Relaxed structures from a DFT study of SiH2Cl adsorbed on Si-terminated NiSi2(111) precovered with 9.5 Cl per nm²

They can include metastable forms and reference structures, such as a clean host or a free molecule. Learned potentials proposed many of the starting structures, and made any amorphous part.

A slab (Cl12H2Ni36Si73), relaxed in rev-vdW-DF2 with the first 54 atoms held:
123
Lattice="11.5344 0 0 -5.7672 9.9891 0 0 0 27.5" pbc="T T F"
Si 0 2.22 6
Si 3.845 2.22 6
Si 7.69 2.22 6
Si -1.922 5.55 6
Si 1.922 5.55 6
Si 5.767 5.55 6
Si -3.845 8.879 6
Si 0 8.879 6
Si 3.845 8.879 6
Ni 1.922 1.11 6.785
Ni 5.767 1.11 6.785
Ni 9.612 1.11 6.785
Ni 0 4.44 6.785
Ni 3.845 4.44 6.785
Ni 7.69 4.44 6.785
Ni -1.922 7.769 6.785
Ni 1.922 7.769 6.785
Ni 5.767 7.769 6.785
Si 0 0 7.57
Si 3.845 0 7.57
Si 7.69 0 7.57
Si -1.922 3.33 7.57
Si 1.922 3.33 7.57
Si 5.767 3.33 7.57
Si -3.845 6.659 7.57
Si 0 6.659 7.57
Si 3.845 6.659 7.57
Si 1.922 1.11 9.139
Si 5.767 1.11 9.139
Si 9.612 1.11 9.139
Si 0 4.44 9.139
Si 3.845 4.44 9.139
Si 7.69 4.44 9.139
Si -1.922 7.769 9.139
Si 1.922 7.769 9.139
Si 5.767 7.769 9.139
Ni 0 0 9.924
Ni 3.845 0 9.924
Ni 7.69 0 9.924
Ni -1.922 3.33 9.924
Ni 1.922 3.33 9.924
Ni 5.767 3.33 9.924
Ni -3.845 6.659 9.924
Ni 0 6.659 9.924
Ni 3.845 6.659 9.924
Si 0 2.22 10.709
Si 3.845 2.22 10.709
Si 7.69 2.22 10.709
Si -1.922 5.55 10.709
Si 1.922 5.55 10.709
Si 5.767 5.55 10.709
Si -3.845 8.879 10.709
Si 0 8.879 10.709
Si 3.845 8.879 10.709
Si -1.897 3.33 12.285
Si 1.942 3.323 12.301
Si 5.812 3.312 12.287
Si -3.821 6.634 12.286
Si 3.854 6.618 12.27
Si 0.015 6.674 12.268
Si -1.878 9.971 12.301
Si 1.984 9.978 12.268
Si 5.784 9.956 12.302
Ni 1.898 5.549 13.032
Ni 5.794 5.517 13.025
Ni -1.899 5.55 13.042
Ni 3.874 8.81 13.041
Ni 0.08 8.899 13.024
Ni -0.004 2.207 13.07
Ni 3.9 2.22 13.063
Ni 7.747 2.21 13.052
Ni -3.809 8.834 13.065
Si 1.951 1.096 13.711
Si 9.618 1.026 13.885
Si 5.829 1.113 13.891
Si -0.003 4.428 13.898
Si 7.721 4.431 13.854
Si 3.833 4.471 13.851
Si 5.803 7.72 13.884
Si -1.82 7.772 13.863
Si 1.948 7.746 13.978
Si 5.775 5.533 15.425
Si 1.804 5.568 15.425
Si 3.909 8.687 15.435
Si 0.17 8.963 15.416
Si -0.044 2.125 15.501
Si 7.759 2.173 15.463
Si 3.863 2.274 15.483
Si -1.84 5.549 15.453
Si -3.716 8.815 15.494
Ni 1.957 1.075 15.92
Ni 7.742 4.431 16.103
Ni 3.767 4.523 16.105
Ni -1.708 7.799 16.119
Ni 9.612 0.907 16.156
Ni 5.748 1.223 16.166
Ni -0.04 4.276 16.185
Ni 5.947 7.722 16.162
Ni 1.953 7.725 16.386
Si 1.974 3.232 16.848
Si 3.821 0.013 16.871
Si 5.71 3.511 16.936
Si -3.58 6.643 16.949
Si -5.658 9.977 16.868
Si 9.533 3.104 17.025
Si 3.284 6.244 17.602
Si 0.002 7.329 17.618
Si 2.571 9.605 17.606
Cl 6.595 0.767 18.215
Cl 5.154 7.135 18.226
Cl -0.174 5.23 18.251
Cl 0.371 0.125 18.907
Cl 3.591 0.171 18.915
Cl 2.04 2.933 18.877
Cl 5.652 3.7 19.019
Cl -3.408 6.874 19.017
Si 9.168 3.165 19.436
Cl 2.739 5.91 19.585
Cl -0.016 7.938 19.613
Cl 3.139 9.31 19.591
H 8.191 2.097 19.733
H 8.642 4.506 19.764
Cl -0.763 2.84 20.7

A slab (Cl12H2Ni36Si73), relaxed in rev-vdW-DF2 with the first 54 atoms held:
123
Lattice="11.5344 0 0 -5.7672 9.9891 0 0 0 27.5" pbc="T T F"
Si 0 2.22 6
Si 3.845 2.22 6
Si 7.69 2.22 6
Si -1.922 5.55 6
Si 1.922 5.55 6
Si 5.767 5.55 6
Si -3.845 8.879 6
Si 0 8.879 6
Si 3.845 8.879 6
Ni 1.922 1.11 6.785
Ni 5.767 1.11 6.785
Ni 9.612 1.11 6.785
Ni 0 4.44 6.785
Ni 3.845 4.44 6.785
Ni 7.69 4.44 6.785
Ni -1.922 7.769 6.785
Ni 1.922 7.769 6.785
Ni 5.767 7.769 6.785
Si 0 0 7.57
Si 3.845 0 7.57
Si 7.69 0 7.57
Si -1.922 3.33 7.57
Si 1.922 3.33 7.57
Si 5.767 3.33 7.57
Si -3.845 6.659 7.57
Si 0 6.659 7.57
Si 3.845 6.659 7.57
Si 1.922 1.11 9.139
Si 5.767 1.11 9.139
Si 9.612 1.11 9.139
Si 0 4.44 9.139
Si 3.845 4.44 9.139
Si 7.69 4.44 9.139
Si -1.922 7.769 9.139
Si 1.922 7.769 9.139
Si 5.767 7.769 9.139
Ni 0 0 9.924
Ni 3.845 0 9.924
Ni 7.69 0 9.924
Ni -1.922 3.33 9.924
Ni 1.922 3.33 9.924
Ni 5.767 3.33 9.924
Ni -3.845 6.659 9.924
Ni 0 6.659 9.924
Ni 3.845 6.659 9.924
Si 0 2.22 10.709
Si 3.845 2.22 10.709
Si 7.69 2.22 10.709
Si -1.922 5.55 10.709
Si 1.922 5.55 10.709
Si 5.767 5.55 10.709
Si -3.845 8.879 10.709
Si 0 8.879 10.709
Si 3.845 8.879 10.709
Si 0.024 0.006 12.284
Si 3.874 0 12.301
Si 1.942 3.347 12.271
Si 5.783 3.282 12.269
Si 9.624 3.307 12.288
Si -3.829 6.633 12.299
Si 0.039 6.648 12.305
Si 3.902 6.643 12.266
Si 1.963 9.968 12.286
Ni 0.019 2.233 13.032
Ni 3.833 2.224 13.039
Ni 5.799 5.474 13.026
Ni 1.995 5.569 13.026
Ni 3.9 8.864 13.039
Ni 7.708 2.175 13.052
Ni -1.896 5.508 13.06
Ni -3.843 8.879 13.06
Ni 0.052 8.888 13.077
Si -1.896 7.757 13.724
Si 9.648 1.096 13.838
Si 1.924 1.113 13.882
Si 5.75 1.142 13.905
Si 7.724 4.385 13.89
Si 0.09 4.453 13.866
Si 5.784 7.685 13.862
Si 1.979 7.775 13.885
Si 3.874 4.427 13.978
Si 0.074 2.258 15.431
Si 3.748 2.257 15.435
Si 5.845 5.367 15.412
Si 2.088 5.643 15.414
Si 3.904 8.816 15.44
Si 7.703 2.182 15.469
Si -1.806 5.526 15.489
Si -3.864 8.819 15.485
Si 0.04 8.961 15.516
Ni -1.881 7.772 15.935
Ni 9.682 1.086 16.079
Ni 0.189 4.509 16.126
Ni 5.795 7.578 16.119
Ni 1.883 1.004 16.156
Ni 5.689 1.193 16.188
Ni 7.883 4.397 16.168
Ni 1.91 7.878 16.161
Ni 3.885 4.438 16.381
Si -1.653 3.303 16.94
Si -3.725 6.676 16.884
Si -0.028 6.702 16.882
Si 5.71 9.783 16.922
Si -1.911 9.904 16.891
Si 7.685 0.164 17.023
Si 5.187 2.958 17.608
Si 1.924 4.065 17.606
Si 4.535 6.321 17.614
Cl 1.735 1.999 18.21
Cl 7.051 3.886 18.219
Cl 2.793 7.498 18.209
Cl -3.451 6.733 18.931
Cl -0.252 6.937 18.926
Cl -2.135 9.619 18.927
Cl -1.473 3.234 19.02
Cl 5.666 9.601 18.989
Si 7.433 0.369 19.442
Cl 4.627 2.622 19.593
Cl 1.888 4.693 19.593
Cl 5.055 6.048 19.615
H 7.508 1.82 19.712
H 0.334 9.77 19.707
Cl 2.933 9.485 20.827

A slab (Cl12H2Ni36Si73), relaxed in rev-vdW-DF2 with the first 54 atoms held:
123
Lattice="11.5344 0 0 -5.7672 9.9891 0 0 0 27.5" pbc="T T F"
Si 0 2.22 6
Si 3.845 2.22 6
Si 7.69 2.22 6
Si -1.922 5.55 6
Si 1.922 5.55 6
Si 5.767 5.55 6
Si -3.845 8.879 6
Si 0 8.879 6
Si 3.845 8.879 6
Ni 1.922 1.11 6.785
Ni 5.767 1.11 6.785
Ni 9.612 1.11 6.785
Ni 0 4.44 6.785
Ni 3.845 4.44 6.785
Ni 7.69 4.44 6.785
Ni -1.922 7.769 6.785
Ni 1.922 7.769 6.785
Ni 5.767 7.769 6.785
Si 0 0 7.57
Si 3.845 0 7.57
Si 7.69 0 7.57
Si -1.922 3.33 7.57
Si 1.922 3.33 7.57
Si 5.767 3.33 7.57
Si -3.845 6.659 7.57
Si 0 6.659 7.57
Si 3.845 6.659 7.57
Si 1.922 1.11 9.139
Si 5.767 1.11 9.139
Si 9.612 1.11 9.139
Si 0 4.44 9.139
Si 3.845 4.44 9.139
Si 7.69 4.44 9.139
Si -1.922 7.769 9.139
Si 1.922 7.769 9.139
Si 5.767 7.769 9.139
Ni 0 0 9.924
Ni 3.845 0 9.924
Ni 7.69 0 9.924
Ni -1.922 3.33 9.924
Ni 1.922 3.33 9.924
Ni 5.767 3.33 9.924
Ni -3.845 6.659 9.924
Ni 0 6.659 9.924
Ni 3.845 6.659 9.924
Si 0 2.22 10.709
Si 3.845 2.22 10.709
Si 7.69 2.22 10.709
Si -1.922 5.55 10.709
Si 1.922 5.55 10.709
Si 5.767 5.55 10.709
Si -3.845 8.879 10.709
Si 0 8.879 10.709
Si 3.845 8.879 10.709
Si 3.872 0.001 12.282
Si -1.902 3.3 12.276
Si 1.955 3.342 12.272
Si 5.777 3.304 12.273
Si -3.823 6.632 12.303
Si 0.014 6.64 12.293
Si 3.874 6.637 12.283
Si -5.738 9.986 12.304
Si 1.937 9.975 12.282
Ni 3.854 2.219 13.025
Ni 7.688 2.197 13.044
Ni -1.918 5.487 13.04
Ni 1.959 5.561 13.036
Ni 0.022 8.881 13.03
Ni 0.046 2.231 13.053
Ni 5.778 5.493 13.069
Ni -3.804 8.877 13.069
Ni 3.858 8.863 13.067
Si 5.795 7.724 13.737
Si 9.634 1.127 13.762
Si -1.869 7.732 13.835
Si 1.965 1.111 13.896
Si 5.756 1.105 13.906
Si 0.069 4.44 13.917
Si 7.7 4.396 13.93
Si 1.927 7.767 13.895
Si 3.844 4.419 13.964
Si 3.83 2.227 15.404
Si -1.823 5.471 15.403
Si 1.985 5.625 15.422
Si 0.071 8.871 15.438
Si 7.687 2.228 15.464
Si 0.141 2.257 15.471
Si 5.819 5.422 15.519
Si -3.728 8.803 15.492
Si 3.925 8.89 15.492
Ni 5.845 7.695 15.945
Ni 9.692 1.153 15.973
Ni -1.785 7.648 16.094
Ni 2 0.973 16.177
Ni 5.726 1.134 16.181
Ni 7.859 4.43 16.243
Ni 0.146 4.506 16.245
Ni 2.051 7.86 16.178
Ni 3.842 4.38 16.295
Si 5.768 9.89 16.821
Si 7.756 0.159 16.91
Si 4 6.633 16.915
Si -3.758 6.7 16.886
Si -1.686 3.269 16.954
Si -1.778 9.803 16.978
Si 1.956 4.02 17.617
Si -0.527 6.342 17.552
Si 5.094 2.901 17.692
Cl 1.928 1.934 18.237
Cl 6.977 3.882 18.279
Cl 1.143 7.49 18.261
Cl 7.425 7.043 18.891
Cl 5.554 9.766 18.875
Cl 7.893 0.347 18.979
Cl -1.502 2.882 18.984
Cl 4.186 6.806 18.963
Cl -1.764 9.581 19.066
Cl -1.243 5.988 19.466
Cl 1.89 4.63 19.615
Si 4.776 2.531 20.09
H 5.826 1.554 20.479
H 3.426 2.123 20.545
Cl 5.238 4.276 21.125

A slab (Cl11Ni36Si72), relaxed in rev-vdW-DF2 with the first 54 atoms held:
119
Lattice="11.5344 0 0 -5.7672 9.9891 0 0 0 27.5" pbc="T T F"
Si 0 2.22 6
Si 3.845 2.22 6
Si 7.69 2.22 6
Si -1.922 5.55 6
Si 1.922 5.55 6
Si 5.767 5.55 6
Si -3.845 8.879 6
Si 0 8.879 6
Si 3.845 8.879 6
Ni 1.922 1.11 6.785
Ni 5.767 1.11 6.785
Ni 9.612 1.11 6.785
Ni 0 4.44 6.785
Ni 3.845 4.44 6.785
Ni 7.69 4.44 6.785
Ni -1.922 7.769 6.785
Ni 1.922 7.769 6.785
Ni 5.767 7.769 6.785
Si 0 0 7.57
Si 3.845 0 7.57
Si 7.69 0 7.57
Si -1.922 3.33 7.57
Si 1.922 3.33 7.57
Si 5.767 3.33 7.57
Si -3.845 6.659 7.57
Si 0 6.659 7.57
Si 3.845 6.659 7.57
Si 1.922 1.11 9.139
Si 5.767 1.11 9.139
Si 9.612 1.11 9.139
Si 0 4.44 9.139
Si 3.845 4.44 9.139
Si 7.69 4.44 9.139
Si -1.922 7.769 9.139
Si 1.922 7.769 9.139
Si 5.767 7.769 9.139
Ni 0 0 9.924
Ni 3.845 0 9.924
Ni 7.69 0 9.924
Ni -1.922 3.33 9.924
Ni 1.922 3.33 9.924
Ni 5.767 3.33 9.924
Ni -3.845 6.659 9.924
Ni 0 6.659 9.924
Ni 3.845 6.659 9.924
Si 0 2.22 10.709
Si 3.845 2.22 10.709
Si 7.69 2.22 10.709
Si -1.922 5.55 10.709
Si 1.922 5.55 10.709
Si 5.767 5.55 10.709
Si -3.845 8.879 10.709
Si 0 8.879 10.709
Si 3.845 8.879 10.709
Si -1.902 3.322 12.27
Si 1.944 3.325 12.301
Si 5.806 3.31 12.28
Si -3.822 6.636 12.281
Si 3.863 6.62 12.274
Si 0.012 6.673 12.267
Si -1.883 9.973 12.304
Si 1.976 9.964 12.261
Si 5.785 9.953 12.299
Ni 7.738 2.194 13.032
Ni -1.903 5.543 13.039
Ni 5.8 5.513 13.043
Ni 1.905 5.556 13.028
Ni 0.064 8.896 13.041
Ni -0.006 2.207 13.06
Ni 3.896 2.222 13.071
Ni -3.809 8.836 13.07
Ni 3.875 8.812 13.056
Si 1.945 1.096 13.723
Si 9.618 1.029 13.89
Si 5.822 1.111 13.908
Si 0.006 4.432 13.88
Si 7.724 4.412 13.861
Si 3.833 4.472 13.866
Si 5.806 7.719 13.901
Si -1.83 7.762 13.877
Si 1.944 7.754 13.989
Si 7.743 2.142 15.408
Si -1.839 5.533 15.424
Si 5.779 5.536 15.444
Si 1.822 5.58 15.423
Si 0.159 8.965 15.447
Si -0.017 2.135 15.471
Si 3.872 2.286 15.503
Si 3.918 8.694 15.455
Si -3.709 8.822 15.501
Ni 1.972 1.081 15.932
Ni 7.739 4.407 16.118
Ni 3.77 4.53 16.124
Ni -1.722 7.781 16.137
Ni 9.629 0.928 16.183
Ni 5.746 1.229 16.196
Ni -0.011 4.293 16.157
Ni 5.965 7.727 16.187
Ni 1.949 7.735 16.4
Si 0.123 0.005 16.881
Si 3.83 0.008 16.89
Si 9.513 3.137 16.914
Si 1.972 3.238 16.873
Si 5.707 3.519 16.971
Si -3.573 6.609 16.953
Si 3.282 6.252 17.613
Si -0.007 7.286 17.628
Si 2.556 9.63 17.624
Cl 5.151 7.156 18.242
Cl 6.647 0.858 18.261
Cl -0.238 5.186 18.264
Cl 0.357 0.134 18.928
Cl 3.585 0.148 18.933
Cl 1.965 2.931 18.913
Cl 5.638 3.73 19.045
Cl -3.406 6.543 19.029
Cl 2.726 5.913 19.589
Cl -0.012 7.939 19.605
Cl 3.139 9.345 19.605
